Simulation summary

At the r2SCAN-D4//ωB97X-D3(BJ) level, the vapor-phase abstraction reaction of AlH(CH3)2 with oxygen atoms producing AlH(CH2)(CH3) and OH shows a reaction enthalpy at 298 K of -40.9 kJ/mol.

According to RPBE//rev-vdW-DF2, the reaction RhCp(CO)2* → RhCp(CO)* + CO* on Rh(100) has an energy of the transition state relative to the gas-phase reactant of -1.52 eV.

According to ωB97M-V/SMD//B3LYP-D4 with no outer waters, [TiO(OH)4]²⁻(aq) + C2H5NO2(aq) ⇌ [TiO(C2H3NO2)(OH)2]²⁻(aq) + 2 H2O (ligand, in any protonation state: acetohydroxamate) (remark: not checked against measurements, and ωB97M-V/SMD's mean absolute error on binding constants is 9.3 log units) has a log10 of the equilibrium constant at 25 °C of 9.0 and a standard Gibbs energy of reaction at 25 °C of -51.5 kJ/mol.

At the DFT (r2SCAN) level, Mn substituting for C in NbC (columbium carbide) (Fm-3m, #225) (remark: not checked against measurements) shows a solution energy (against bulk Mn and diamond) of 4.84 eV.

At the r2SCAN + harmonic transition-state theory level, a defect-free O site near the interface of Si4O5N2 on the Si(001) substrate (0.2 Å into the Si from interface 1, total charge +1, reaction: H in a bond of the channel → H on the interface's O) (remark: one path at one site in one model; an end point may not be fully relaxed; more than one step, with one saddle converged; the reactants have a lower arrangement; only H's modes are counted; no tunnelling; not checked against measurements) shows a kinetic isotope effect on the forward rate, hydrogen over deuterium (at 125 °C) of 2.8 and a kinetic isotope effect on the forward rate, hydrogen over deuterium (at 400 °C) of 1.9.

According to DFT (r2SCAN), an O atom (bonded to 3 In; to 4 In without the defect; 3.20 Å from the defect) at an O vacancy holding two H (charge +2; as one H on metal and a hydroxyl; the missing O was bonded to 3 In; nearest metals In at 2.1 Å, In at 2.1 Å, In at 2.2 Å, In at 3.0 Å and In at 3.5 Å) in amorphous mixed oxide of indium, gallium and zinc in the atomic proportions 4:1:1 (remark: such values missed their lab check; a learned potential made the glass; the structure isn't a minimum in HSE06) has a quadrupole coupling C_Q of ¹⁷O of 3.79 MHz and a field-gradient asymmetry η of 0.88.

According to DD-PBE0 on HSE06 geometries, Ir substituting for In in bixbyite diindium trioxide (charge +2, spin 1, on the In site with 6 O at a mean 2.18 Å, about Ci symmetry, nucleus: O with 1 Ir at 2.01 Å and 3 In at 2.23 to 2.28 Å, 2.01 Å from the atom with the most spin, mean of 2 alike) has an isotropic ¹⁷O hyperfine coupling a of -1.18 MHz, an axial ¹⁷O hyperfine coupling b (A∥ = a + 2b) of -3.55 MHz, a quadrupole coupling eQVzz/h of ¹⁷O of -5.17 MHz and a net spin on the atom (in its Voronoi cell) of 0.034 electrons.

At the r2SCAN on HSE06 geometries level, a pair made of Ge substituting for Si and vanadium substituting for Si in 4H-carborundum (4H polytype, charge 0, spin 1/2, on the hexagonal site of Si and the quasi-cubic site of Si, about Cs symmetry, nucleus: C with 2 Si at 1.86 Å, 1 Ge at 1.96 Å and 1 V at 1.98 Å, 1.98 Å from the atom with the most spin) shows a net spin on the atom (in its Voronoi cell) of -0.008 electrons.

According to RPBE-D3//r2SCAN+rVV10, Si2Cl6 adsorbed on bare AlN(10-10) (coverage 1.08 per nm², reacted: split into Si2Cl4 (on Al and N) and 2 × Cl (on Al), 2 Si-Cl bonds opened) (remark: not checked against measurements; other products may be lower) has a reactive adsorption energy from the gas (negative if exothermic) of -5.86 eV.

According to RPBE, Mg diffusion along the Cu Σ5(001) twist GB (fcc) (remark: the same calculation in r2SCAN missed its lab check; may depend on the cell's width) has an activation energy including any defect formation (along [310]) of 0.72 eV, an activation energy including any defect formation (along [-130]) of 0.91 eV, an activation energy in the easiest direction minus the bulk's of -0.82 eV and an activation energy in the easiest direction minus the bulk's, plus the segregation energy of -1.23 eV.

According to RPBE//rev-vdW-DF2, the reaction Ta((CH3)3CN)(HN(CH3)2)N* → Ta((CH3)3CN)N* + HN(CH3)2* on N-terminated ε-TaN(10-11) (remark: the barrier may be far too high, as the path may not begin at the reactant's lowest pose; the saddle is mainly another motion than the bond's breaking) has an activation barrier from the adsorbed reactant of 1.24 eV.

According to DFT (r2SCAN), an O atom (bonded to 3 In and 1 Ga; 3.12 Å from the defect) at an O vacancy (charge +2; the missing O was bonded to 2 In and 1 Ga; nearest metals In at 1.6 Å, Ga at 2.6 Å, In at 2.6 Å, Ga at 3.1 Å and Ga at 3.6 Å) in non-crystalline In-Ga oxide of metal composition In:Ga = 1:2 (remark: such values missed their lab check; a learned potential made the glass; includes a lasting rearrangement of the glass) has a quadrupole coupling C_Q of ¹⁷O of -2.67 MHz and a field-gradient asymmetry η of 0.78.

According to DFT (r2SCAN), the N-O pair (N_B–O_N) in h-boron nitride (at the measured lattice, charge +1, Cs symmetry) has a mean distance from N to 2 N neighbours (for the defect's N) of 1.322 Å, a mean distance from O to 2 B neighbours (for the defect's O) of 1.383 Å and a net spin moment of 0 μB.

According to r2SCAN-D4//ωB97X-D3(BJ), the post-reactive complex in the gas-phase reaction of Ir(NH2)F5 with NH3 to give Ir(NH2)2F4 and HF (quartet) (remark: not checked against measurements; strong spin-orbit coupling is left out) has an enthalpy at 298 K relative to the separated reactants of -88.7 kJ/mol.

According to DFT (r2SCAN), Pca2₁ Hf0.5Zr0.5O2 with 3.12% Ba on cation sites, compensated by vacancies on 1.56% of O sites ((111) film at 0% biaxial strain, one quasi-random Zr16Hf15BaO63 cell, uniform polarization reversal through the tetragonal structure) (remark: not checked against measurements) has a switching barrier of 66.7 meV per formula unit, an energy of the reversed state relative to the start, with the dopants left in place of 50.3 meV per formula unit and a spontaneous polarization (half the charge switched along c) of 46.2 μC/cm².

At the ωB97X-D3(BJ) level, the TS of the ligand exchange BBr2CH2CH3(g) + Zn(C2H5)2(g) → BBr(CH2CH3)2(g) + Zn(C2H5)Br(g) (singlet path) shows a B-Br distance (breaking bond) of 1.95 Å, a B-Br Mayer bond order (breaking bond) of 1.17, a Zn-C distance (breaking bond) of 2.01 Å, a Zn-C Mayer bond order (breaking bond) of 0.86, a B-C distance (forming bond) of 2.59 Å and a B-C Mayer bond order (forming bond) of 0.15.

At the PBEsol ΔSCF on r2SCAN+rVV10 geometries level, an I atom (in a molecule with no bond to the surface; bonded to 5 F) of intact adsorbed IF5 on (101) surface of α-cristobalite SiO2 with a single-silanol density of 4.9 nm⁻² (coverage 0.61 per nm²) (remark: its lab check passed, but had no case like this) shows a core-level I 3d5/2 binding energy (from the vacuum level of the adsorbate-free surface, calibrated to one measured line) of 631.75 eV.

At the HSE06-D3//r2SCAN+rVV10 level, WF6 on GaAs(110) with every top Ga capped by one OH and every top As capped by one H (coverage 0.74 per nm², intact) (remark: not checked against measurements; the surface is metastable, as it has a lower form; at best metastable, as a reacted form is lower in r2SCAN+rVV10) shows an adsorption energy (negative if bound) of -1.09 eV.

At the rev-vdW-DF2 level, the reaction AlH2(N(CH3)3)* → AlH2* + N(CH3)3* on Al-terminated D023-ZrAl3(110) shows a Al-N distance in the transition state (breaking bond) of 3.02 Å, a magnitude of the transition state's imaginary frequency (rigid slab) of 54 cm-1, a net Bader charge on the adsorbate in the transition state of -0.57 e and a zero-point correction to the forward barrier of -0.04 eV.

According to r2SCAN+rVV10, the band of the rock of CH3 bonded to N (mixed with the antisymmetric N-C stretch of CH3 bonded to N; the lower in wavenumber of 2 such; 3 modes per cell) at the reacting site after the step SiMe3(NMe2) → SiMe3* + NMe2* on bare monoclinic HfO2(-111) (1.3 nm² cell) (remark: not checked against measurements; the product may have lower forms) has an infrared intensity (per cell, field normal to the surface) of 3.4 km/mol.

At the PBEsol ΔSCF on r2SCAN+rVV10 geometries level, a surface N atom (bonded to 3 Ga, and to Pt of the adsorbate; 0.1 Å above the adsorbate-free surface's top heavy atom) beside reacted Pt(MeCp)Me3 (split into C8H13Pt (on Ga and N) and CH3 (on Ga)) on bare (10-10) face of GaN (coverage 1.01 per nm²) (remark: its lab check passed, but had no case like this; other products may be lower) shows a core-level N 1s binding energy (from the vacuum level of the adsorbate-free surface, calibrated to one measured line) of 401.63 eV and a core-level N 1s binding-energy shift (relative to the substrate's own line) of -0.45 eV.

At the HSE06 on r2SCAN geometries level, an O atom (bonded to 1 In and 3 Zn; 3.16 Å from the defect) at interstitial H (charge -1; as H on metal; nearest metals Zn at 1.5 Å, Zn at 1.8 Å, Zn at 2.1 Å, Zn at 2.7 Å and Zn at 3.1 Å) in non-crystalline In-Zn oxide of metal composition In:Zn = 1:3 (remark: such values missed their lab check; a learned potential made the glass; usually not the lowest form at this charge) shows a quadrupole coupling C_Q of ¹⁷O of 3.32 MHz.

According to r2SCAN+rVV10, the reaction Sn* + F* + Zn(C2H5)2(g) → Sn(C2H5)* + ZnF(C2H5)(g) at a top Sn atom (originally bonded to 6 F) on SnF4(001) (1.65 nm² cell) (remark: not checked against measurements) has a reaction energy of the ligand's uptake of -1.30 eV.

According to ωB97M-V//ωB97X-D3(BJ), the gas-phase oxygen transfer NbHCp2 + N2O → NbH(O)Cp2 + N2 (remark: this method missed its lab check on activation energies; a far lower saddle may exist) has an activation enthalpy at 298 K (from separated reactants, triplet path) of -41.5 kJ/mol.

According to DFT (r2SCAN), an O atom (bonded to 2 In and 2 Zn; 3.80 Å from the defect) at interstitial H (charge -1; as a hydroxyl; nearest metals Zn at 2.2 Å, Zn at 2.4 Å, Zn at 2.5 Å, In at 2.7 Å and In at 2.7 Å) in non-crystalline In-Zn oxide of metal composition In:Zn = 1:2 (remark: such values missed their lab check; a learned potential made the glass; metals trap two of the electrons, and in HSE06 such forms are almost never as stable as charge +1; includes a lasting rearrangement of the glass) has a quadrupole coupling C_Q of ¹⁷O of 1.39 MHz and a field-gradient asymmetry η of 0.32.

According to TASK on r2SCAN geometries, Li-substituted ZnSe (F-43m, 3.12% Li occupancy on the Zn site, 6.9×10²⁰ cm⁻³) (periodic array of neutral dopants, at the undoped r2SCAN lattice, no spin-orbit coupling) (remark: the same calculation in HSE06 missed its lab check) has a rise of the absorption edge of 0.323 eV, an optical effective mass of the holes of 0.721 m_e and a unscreened plasma energy of 1.15 eV.

At the hybrid DFT (HSE06) level, Lu_Mo defect in a free-standing 2H-MoS2 monolayer (remark: the spin is unsure; may be a broken-symmetry spin state; such sites, shapes and spins missed their lab check) shows a net spin moment (charge +1) of 0.0 μB.

According to rev-vdW-DF2//r2SCAN+rVV10, the reaction O(g) → O(surface) on initially bare Au(111), after adsorbing 10.3 O per nm² (0.87 nm² cell) (remark: r2SCAN+rVV10 missed its lab check; a rebuilt layer, which a real surface needn't reach) has a mean reaction energy (from zero up to this coverage) of -3.25 eV.

According to PBEsol ΔSCF on r2SCAN geometries, the La-vacancy pair (La_Sr–V_Ti) in tetragonal strontium titanium trioxide (I4/mcm, #140) (charge -3, atom: Sr with 12 O at 2.52 to 3.05 Å, 3.2 Å from the defect) (remark: such values missed their lab check, which had only other elements) has a core-level Sr 3d binding-energy shift (relative to the perfect crystal) of 0.09 eV.

At the r2SCAN+rVV10 level, the reaction N-H* + Ge(OEt)4 → N-Ge(OEt)3* + EtOH (first ligand exchange) on β-Si3N4(0001) with 6.0 NH2 and 6.0 NH per nm² (1.50 nm² cell) (remark: this method missed its lab check on barriers) shows an activation barrier (from the adsorbed state) of 0.60 eV, a transition-state energy (relative to the separated reactants) of -0.39 eV, a reverse barrier (from the adsorbed products) of 0.48 eV and an overall barrier (largest rise from any state to a later one, desorption included) of 0.60 eV.

At the DFT (r2SCAN) level, a Zn atom (bonded to 5 O; 3.58 Å from the defect) at interstitial H (charge -1; as H on metal; nearest metals Zn at 1.6 Å, Zn at 1.6 Å, Ga at 3.0 Å, Zn at 3.5 Å and Zn at 3.6 Å) in non-crystalline Ga-Zn oxide of metal composition Ga:Zn = 1:2 (remark: such values missed their lab check; a learned potential made the glass; usually not the lowest form at this charge; includes a lasting rearrangement of the glass) shows a quadrupole coupling C_Q of ⁶⁷Zn of -14.3 MHz and a field-gradient asymmetry η of 0.53.

According to PBEsol on rescaled r2SCAN geometries, a free-standing 1.1 nm thick (100) film of CoSi (P213) (20 atomic layers, both faces Co/Si-terminated and cut 0.87 Å above the next Co/Si layer, with 5.2 Cl atoms/nm² adsorbed in an ordered layer on the top face) (remark: functionals differ widely on its moments) has a density of states at the Fermi level (per atom of the conductor) of 0.569 states/(eV atom).